{"compound": "Al₃Hf", "space_group": "I4/mmm, tetragonal", "system": "isolated [110] nanowire with a diameter of 0.56 nm, made, Al3Ti-type (D022), 8 atoms per axial period, composition Al₆Hf₂", "method": "RPBE on rescaled r²SCAN geometries", "remark": "this method missed its lab check on elements' work functions; partly reconstructed from the ideal cut", "work function Φ [eV]": 3.64}
{"compound": "amorphous In-Zn oxide (In:Zn = 1:5)", "system": "In atom (bonded to 5 O; 3.06 Å from the defect) at interstitial H (charge -1; as H on metal; nearest metals Zn at 1.7 Å, Zn at 1.7 Å, Zn at 2.1 Å, Zn at 2.6 Å and In at 3.1 Å)", "method": "LAK on r²SCAN geometries", "remark": "such values missed their lab check, which had only other elements; a learned potential made the glass; usually not the lowest form at this charge", "C_Q(¹¹⁵In) [MHz]": -250}
{"compound": "reaction of TaHF₄ with H₂ to form TaH₂F₃ and HF in the gas phase", "method": "ωB97M-V//ωB97X-D3(BJ)", "remark": "this method missed its lab check on transition metals' reaction enthalpies", "Δ_rH(298 K) [kJ/mol]": 174.6, "Gibbs free energy of the products relative to the reactants at 100 °C and 1 bar [kJ/mol]": 166.1, "Gibbs free energy of the products relative to the reactants at 200 °C and 1 bar [kJ/mol]": 164.1, "Gibbs free energy of the products relative to the reactants at 300 °C and 1 bar [kJ/mol]": 162.3, "Gibbs free energy of the products relative to the reactants at 400 °C and 1 bar [kJ/mol]": 160.6}
{"compound": "amorphous In-Ga-Zn-O (In:Ga:Zn = 2:3:1)", "system": "Zn atom (bonded to 4 O; 3.39 Å from the defect) at interstitial H (charge -1; as H on metal; nearest metals Ga at 1.6 Å, In at 1.9 Å, Ga at 2.9 Å, In at 3.3 Å and Ga at 3.4 Å)", "method": "HSE06 on r²SCAN geometries", "remark": "such values missed their lab check; a learned potential made the glass; usually not the lowest form at this charge; includes a lasting rearrangement of the glass", "⁶⁷Zn quadrupole coupling constant (C_Q) [MHz]": 10.2}
{"compound": "amorphous GaZnO_x (Ga/Zn = 5/1)", "system": "O atom (bonded to 2 Ga and 1 Zn at 1.85 to 1.97 Å), quenched sample no. 5, free of defects", "method": "DFT (r2SCAN)", "remark": "such values missed their lab check; a learned potential made the glass", "¹⁷O quadrupole coupling C_Q (eQV_zz/h) [MHz]": 5.09, "quadrupole asymmetry parameter η": 0.60}
{"compound": "BH₃* decomposition to BH₂* and H* on the (111) face of iridium carrying 3.1 acetylacetonate groups per square nanometer", "system": "1.61 nm² cell, acac: acetylacetonate", "method": "rev-vdW-DF2", "remark": "this method missed its lab check on clean surfaces' barriers; the layer has a lower arrangement that the search missed; the search may have missed a lower arrangement of the layer; no saddle was found on the path; the clean surface's cell may differ in width; the clean surface's value is doubtful; further bonds break past the saddle; the top lies below the separated reactants or products", "shift in the gas-referenced energy maximum of the proposed path relative to the clean surface [eV]": 0.44}
{"compound": "C₂H₅* splitting into CH₃* and CH₂* on the (110) facet of D0₂₃-ZrAl₃, Al-terminated", "method": "harmonic transition-state theory on r²SCAN+rVV10//rev-vdW-DF2", "remark": "the same calculation in rev-vdW-DF2 missed its lab check on barriers", "log10 k_fwd (s⁻¹) at 200 °C": -5.5, "log10 k_fwd (s⁻¹) at 300 °C": -2.2, "log10 k_fwd (s⁻¹) at 400 °C": 0.1, "log10 of the reverse rate constant in s⁻¹ at 300 °C, per site at unit coverages": -6.2}
{"compound": "HfZrO4", "space_group": "Pc", "system": "W on Hf's site next to interstitial H, net spin 2 μB at charge -1 and 1 μB at charge -2, in a metastable form at charge -2", "method": "hybrid DFT (HSE06)", "(2-/1-) double acceptor level above the valence band [eV]": 4.75, "(2-/1-) double acceptor level below the conduction band [eV]": 0.87}
{"compound": "hydroxylated hexagonal La₂O₃(0001) (10.0 OH/nm²)", "system": "I atom (bonded to 2 La of the surface; accepting 2 H bonds from O) of reacted SiH2I2 (split into H2ISi (on O) and I (on La)), adsorption density 0.83 nm⁻²", "method": "r²SCAN ΔSCF on r²SCAN+rVV10 geometries", "remark": "not checked against measurements; one of several forms of this termination; the surface is metastable, as it has a lower form; other products may be lower", "I 3d5/2 CLS in the initial-state approximation, relative to I bonded to Si in isolated SiH₂I₂ molecules [eV]": -2.84}
{"compound": "Si₃Ge (P-4m2) doped with boron to 3.8×10²⁰ cm⁻³ (1.04% of the silicon sites)", "system": "ordered-alloy host, neutral dopant superlattice, 4 Si nearest neighbors, lattice fixed at the undoped r2SCAN value, -42m site, without SOC", "method": "HSE06 on r²SCAN geometries", "remark": "not checked against measurements; another form is close in energy, and other methods may prefer it", "valence band maximum relative to the Fermi level in the undoped crystal with the same hole density and a uniform neutralising background [eV]": 0.186}
{"compound": "Al(CH₃CH(CH₂)CH₃)2* → Al(CH₃CH(CH₂)CH₃)* + CH₃CH(CH₂)CH₃* at the Al-terminated NiAl (100) surface", "method": "harmonic transition-state theory on r²SCAN+rVV10//rev-vdW-DF2", "remark": "the same calculation in rev-vdW-DF2 missed its lab check on barriers; the saddle has no imaginary mode on a rigid slab; the barrier may be too low, as DFT didn't follow the whole path", "log10 k_fwd (s⁻¹) at 200 °C": 10.3, "log10 k_fwd (s⁻¹) at 300 °C": 10.7, "log10 k_fwd (s⁻¹) at 400 °C": 11.0, "log10 of the reverse rate constant in s⁻¹ at 300 °C, per site at unit coverages": 3.3}
{"compound": "an O vacancy near the interface of amorphous Hf0.5Zr0.5O2 on amorphous SiO2", "system": "1.2 Å into the amorphous Hf0.5Zr0.5O2 from interface 1", "method": "DFT (r2SCAN)", "remark": "one site in one model; shallow levels aren't counted; a nearby site is lower; a lower state of another sort isn't counted; a lower structure may be missing", "equilibrium charge state for E_F = E_VBM of a-Hf₀.₅Zr₀.₅O₂ [e]": 2, "thermodynamically stable charge state for E_F at the a-Hf₀.₅Zr₀.₅O₂ CBM [e]": 0.00}